Calculated properties

crystal & theory & r(Al···F) of the scissile bond in the transition structure [Å] & imaginary frequency of the transition state (magnitude, rigid slab) [cm⁻¹] & q$_{ads}$(TS), net Bader charge [e] & ZPE difference between transition state and initial state [eV] \\
\hline
the reaction Al(C2H5)2F* → Al(C2H5)2* + F* on Al-terminated Al3Ti(110) & rev-vdW-DF2 & 3.31 & 108 & -0.95 & -0.02 \\
the reaction AlH3F* → AlH3* + F* on Al-terminated RuAl(100) & rev-vdW-DF2 & 3.31 & 89 & -1.31 & -0.05 \\
loss of one F atom from adsorbed AlF$_2$ to the Mo(110) surface, leaving AlF* and F* & rev-vdW-DF2 & 2.34 & 158 & -0.37 & -0.03 \\
AlClF$_2$(a) → AlClF(a) + F(a) on NiAl(110)-Al/Ni & rev-vdW-DF2 & 2.52 & 96 & -0.67 & -0.03 \\
F atom transfer from adsorbed AlH$_2$F to the Al-terminated Al$_3$Ta(110) surface, leaving AlH$_2$* & rev-vdW-DF2 & 2.71 & 107 & -1.21 & -0.03 \\
the reaction Al(N(CH3)2)F2* → Al(N(CH3)2)F* + F* on Al-terminated γ-TiAl(110) & rev-vdW-DF2 & 3.23 & 113 & -1.51 & -0.03 \\